Calculated properties

crystal; space group; case; functional; remark; ²⁹Si isotropic hyperfine coupling constant [MHz]; ²⁹Si anisotropic hyperfine parameter b (with A∥ = a + 2b) [MHz]
beta-silicon nitride; -; substitutional Ir impurity at the Si site (Ir_Si), charge -2, spin 1/2, about C1 symmetry, nucleus: Si with 4 N at 1.64 to 1.76 Å, 3.14 Å from the atom with the most spin; PBEsol on HSE06 geometries; "the ground state is unsure; the isotropic part lacks core polarization"; 7.16; -1.04
zinc-blende SiGe; F-43m; substitutional Cr impurity at the Si site (Cr_Si), an ordered alloy, charge -1, spin 3/2, about C3v symmetry, nucleus: Si with 4 Ge at 2.40 to 2.41 Å, 3.91 Å from the atom with the most spin, mean of 6 alike; r2SCAN on HSE06 geometries; "may be spin-contaminated; the isotropic part lacks core polarization"; -5.63; 0.21
4H-silicon carbide; -; substitutional Re impurity at the Si site (Re_Si), 4H polytype, charge +2, spin 1/2, on the quasi-cubic site of Si, about C1 symmetry, nucleus: Si with 4 C at 1.87 to 1.92 Å, 3.17 Å from the atom with the most spin; HSE06; the isotropic part lacks core polarization; -43.1; -5.07
silicon (Si); -; substitutional In dopant paired with a substitutional Se dopant (In_Si–Se_Si), charge 0, spin 1/2, about C3v symmetry, nucleus: Si with 4 Si at 2.35 to 2.36 Å, 3.86 Å from the atom with the most spin, mean of 3 alike; DD-PBE0 on HSE06 geometries; "probably depends on the cell's size; the isotropic part lacks core polarization"; -12.3; -0.67
HfSiO4; I41/amd; Sb on Hf's site, charge -2, spin 1/2, about D2d symmetry, nucleus: Si with 4 O at 1.61 to 1.65 Å, 3.03 Å from the atom with the most spin, mean of 2 alike; r2SCAN on HSE06 geometries; "this charge is never the stable one; the isotropic part lacks core polarization"; 1.54; -0.21
Si2N2O; Cmc21; Mn on Si's site, charge -1, spin 2, about C1 symmetry, nucleus: Si with 1 O at 1.64 Å and 3 N at 1.68 to 1.74 Å, 3.0 Å from the atom with the most spin; PBEsol on HSE06 geometries; the isotropic part lacks core polarization; -5.10; -0.57
alpha-quartz silica; P3221; substitutional Os impurity at the Si site (Os_Si), charge -1, spin 3/2, about C2 symmetry, nucleus: Si with 4 O at 1.60 to 1.62 Å, 3.03 Å from the atom with the most spin, mean of 2 alike; r2SCAN on HSE06 geometries; the isotropic part lacks core polarization; -4.13; -0.74
tetragonal zirconium silicate (ZrSiO4); I41/amd; substitutional P impurity at the Si site paired with a missing Zr atom (P_Si–v_Zr), charge 0, spin 1/2, about C1 symmetry, nucleus: Si with 4 O at 1.63 Å, 3.46 Å from the atom with the most spin; r2SCAN on HSE06 geometries; "this charge is never the stable one; the isotropic part lacks core polarization"; 1.58; -0.37
hexagonal lanthanum oxide; -; substitutional Si impurity at the La site paired with an O self-interstitial (Si_La–O_i), charge +2, spin 1/2, about Cs symmetry, nucleus: Si with 4 O at 1.65 to 1.68 Å, part of the defect, 2.96 Å from the atom with the most spin; HSE06; the isotropic part lacks core polarization; 1.33; -0.42
aluminum nitride (AlN); -; substitutional Si impurity at the Al site paired with a N self-interstitial (Si_Al–N_i), charge +1, spin 1/2, about Cs symmetry, nucleus: Si with 4 N at 1.70 to 1.76 Å, part of the defect, 1.7 Å from the atom with the most spin; HSE06; the isotropic part lacks core polarization; 19.9; 0.82